Simulation summary

Cd5Zn2S6Se (space group R3m), neutral Zn-on-Cd antisite (site 3 of 5), 42-atom cell, from the pure elements
functional: r²SCAN-L
remark: doubtful: it includes the strain energy of another functional's geometry
energy of formation: -0.35 eV

Ag2CuAl2 (space group R3m), neutral Ag-on-Cu antisite, 35-atom cell, from the pure elements
functional: HSE06
remark: doubtful: it includes the strain energy of another functional's geometry
energy of formation: 0.13 eV

Sn3Ge9Si2 (space group P1), neutral Ge vacancy (site 2 of 9), 28-atom cell, from the pure elements
functional: LDA
remark: doubtful: it includes the strain energy of another functional's geometry
energy of formation: 1.99 eV

hexagonal zirconium nickel germanide (ZrNi₃Ge₂) (space group P6₃/mmc), Zr_Ni× center (7-fold site), 36 atoms per supercell, pure elements as reference
functional: r²SCAN+rVV10
energy of formation: 1.43 eV

hexagonal titanium tantalum aluminum carbide (TiTa₂AlC₂) (space group P6₃/mmc), V_Ta× center, 48 atoms per supercell, pure elements as reference
functional: r²SCAN+SOC
energy of formation: 4.44 eV

orthorhombic magnesium iron chromium oxide (MgFeCr₄O₈) (space group Imm2), Fe_Cr× center (site 2 of 2), 28 atoms per supercell, pure elements as reference
functional: HSE06
remark: doubtful: it includes the strain energy of another functional's geometry
energy of formation: 1.96 eV

orthorhombic scandium germanide (ScGe₃) (space group Cmcm), Bᵢ× center, 32-atom supercell, Sc-rich conditions
functional: PET-OMat-S (machine-learned potential)
energy of formation: 1.39 eV

tetragonal iridium germanide (Ir₃Ge) (space group I4/mcm), V_Ir× center (13-fold site), 32-atom supercell, Ir-rich conditions
functional: BLYP
remark: doubtful: it includes the strain energy of another functional's geometry
energy of formation: 0.02 eV

orthorhombic lanthanum palladium silicide (La₂PdSi₃) (space group Fmmm), Si_Pd× center, 24 atoms per supercell, pure elements as reference
functional: r²SCAN
energy of formation: 1.38 eV

tetragonal Ge₄Si₃ (space group I-4m2), V_Ge× center (site 5 of 5), 70-atom supercell, Si-rich conditions
functional: r²SCAN
energy of formation: 2.97 eV

Sr2GeO4 (space group I4/mmm), neutral Sr interstitial, 35-atom cell, from the pure elements
functional: r²SCAN+D3(BJ)-ATM
energy of formation: 5.85 eV

monoclinic Al₄As₃Ga₂Sb₃ (space group Pm), V_Al× center (site 3 of 4), 24 atoms per supercell, pure elements as reference
functional: HSE06
remark: doubtful: it includes the strain energy of another functional's geometry
energy of formation: 2.87 eV

orthorhombic tin silicide (SnSi₁₁) (space group C222), Liᵢ× center, 48-atom supercell, Si-rich conditions
functional: PBEsol
remark: doubtful
energy of formation: -0.13 eV

orthorhombic Mo₂S₃Se (space group Pmc2₁), V_S× center (site 2 of 3), 24 atoms per supercell, pure elements as reference
functional: HSE06+D3(BJ)
remark: doubtful: it includes the strain energy of another functional's geometry
energy of formation: 3.93 eV

Rb4HCl2Br (space group P2/m), neutral Cl vacancy (site 2 of 2), 32-atom cell, from the pure elements
functional: r²SCAN+D3(BJ)-ATM
energy of formation: 4.89 eV

triclinic Ge₃STe₂ (space group P1), V_Te× center (site 1 of 4), 48 atoms per supercell, pure elements as reference
functional: BEEF-vdW
remark: doubtful: it includes the strain energy of another functional's geometry
energy of formation: 0.67 eV